Calculated properties

Calculations on intermetallic La3Sn [Pm-3m] with r²SCAN+rVV10 (remark: the magnetic order is undecided) yield a largest site-resolved magnetic moment of 0.13 μ_B, a magnetization of 0.06 T, an unsigned degree of spin polarisation at E_F of 8 % and a magnetic energy difference ΔE = E_other − E_FM (lowest-energy other order) of 1 meV per magnetic atom. Calculations on intermetallic Sc2Ni2Zn (310) [P4/m] (NM calculation) with DFT (r2SCAN) yield a specific surface energy of 1.48 J/m^2. As measured, Ba2SiTe4 (P21/m) has a density of 5.2 g/cm³ (monoclinic, calculated from lattice parameters, X-ray). With r²SCAN+rVV10, we obtain for Ba2SiTe4 [P2_1/m] a crystallographic density D_x of 5.20 g/cc, an E_hull (compound itself excluded from the hull) of 3 meV atom⁻¹ and an energy of cohesion of 4.04 eV atom⁻¹. With hybrid DFT (HSE06), we obtain for the strontium magnesium zinc oxide SrMg14ZnO16 [I4/mmm] a net magnetic moment μ of 0.00 Bohr magnetons per atom.